Simulation summary

Within Boltzmann equation in r2SCAN, with O's mass set to 32, AcOCl [P4/nmm] (temperature: 300, mass of: O, mass: 32.0) is found to have a directionally averaged κ_L at 300 K from the r2SCAN phonon BTE with one element's mass altered of 4.60 W m⁻¹ K⁻¹, a r2SCAN Boltzmann-transport lattice thermal conductivity κ_l along the best-conducting direction at 300 K after mass substitution on one element of 5.93 W m⁻¹ K⁻¹, a lowest directional κ_L at 300 K (r2SCAN, phonon BTE, mass of one element altered) of 1.94 W m⁻¹ K⁻¹, a κ_L,max/κ_L,min at 300 K (r²SCAN, BTE, mass of one element modified) of 3.06, an isotopically pure average lattice thermal conductivity at 300 K (r2SCAN, BTE, one element's mass changed) of 4.63 W m⁻¹ K⁻¹ and a r²SCAN BTE mode-averaged phonon linewidth normalized by frequency at 300 K with mass substitution on one element of 1.77 %. Within r2SCAN+rVV10, MgZn2P2 [P42/nmc] (temperature: 300) is found to have a r2SCAN BTE lattice thermal conductivity along c at 300 K of 2.11 W m⁻¹ K⁻¹. CaGa2GeN4 [I-42m] was studied in MPB, on r2SCAN with the gap of HSE06, where its smallest centre-to-centre separation of a waveguide pair at λ = 532 nm equals 684 nm. chalcopyrite CuGaS2 [I-42d] was studied in r2SCAN0, where its formation energy per atom equals -0.83 eV atom⁻¹. Within r2SCAN+U, the (001) surface of CaNdAlO4 [I4mm] (remark: may be polar) is found to have a γ_surf of 1.36 J/m². ScPb3 [Pm-3m] was studied in DFT (r2SCAN), where its volume equals 27.3 Å³/atom. Within hybrid DFT (HSE06), CsPd2O3 [R-3m] is found to have a net spin moment of 0.00 Bohr magnetons per atom. Within r2SCAN+U+rVV10, Ruddlesden-Popper Ca4Ti3O10 is found to have a G-modulus of 91 GPa and a Young's modulus of 232 GPa.